Cs2CaCd2Te4 (cesium calcium cadmium telluride) in C2/m, #12; MACE-MPA-0 (machine-learned potential) (remark: without LO-TO splitting); top zone-centre optical mode: 160 cm^-1
AlPSiS in P3m1, #156; MACE-MPA-0+D3(BJ) (machine-learned potential) (remark: without LO-TO splitting); top zone-centre optical mode: 444 cm^-1
Zr2GaN (zirconium gallium nitride) in R-3m, #166; PBEsol (remark: without LO-TO splitting); top zone-centre optical mode: 526 cm^-1
RbLi2Sb in Fm-3m; SevenNet-l3i5 (machine-learned potential) (remark: without LO-TO splitting); top zone-centre optical mode: 178 cm^-1
ordered SnS1.5Te0.5 in Pmn21, #31; rVV10 (remark: without LO-TO splitting); top zone-centre optical mode: 294 cm^-1
intermetallic TaVNi2Al2 in P-4m2, #115; PBEsol (remark: without LO-TO splitting); top zone-centre optical mode: 368 cm^-1
Ba2YSbO6 in Fm-3m, #225, on the lattice of Ba2ScSbO6; LDA (remark: without LO-TO splitting); top zone-centre optical mode: 853 cm^-1
intermetallic CuAl in Pm-3m, #221, +2.4% biaxial strain in the (001) plane, other dimensions held; r2SCAN (remark: without LO-TO splitting); top zone-centre optical mode: 237 cm^-1
ZrMnCoGe (zirconium manganese cobalt germanide) in F-43m, #216, +1.5% biaxial strain in the (001) plane; HSE06 (remark: without LO-TO splitting); top zone-centre optical mode: 278 cm^-1
La6MnZnN2 (lanthanum manganese zinc nitride) in I4/mmm, #139, +2.4% biaxial strain in the (110) plane; r2SCAN (remark: doubtful: the cell isn't fully relaxed; without LO-TO splitting); top zone-centre optical mode: 307 cm^-1
HgCd4STe4 in R3m, #160; PBEsol (remark: without LO-TO splitting); top zone-centre optical mode: 263 cm^-1
ordered In0.25Al0.75P in P3m1, #156; GFN1-xTB (tight binding) (remark: without LO-TO splitting); top zone-centre optical mode: 402 cm^-1